Computed values

TASK run on N on O's site with added H near the interface of amorphous Al2O3 on amorphous InGaZn4O7, 6.4 Å into the amorphous InGaZn4O7 from interface 1 (remark: one site in one model; the glass itself may hold the carrier; includes a wider rearrangement of the stack; its depth differs with its charge; the same calculation in HSE06 missed its lab check) finished: defect level (+4/+3) above EV of a-InGaZn4O7 = 0.39 eV, defect level (+3/0) above EV of a-InGaZn4O7 = 0.22 eV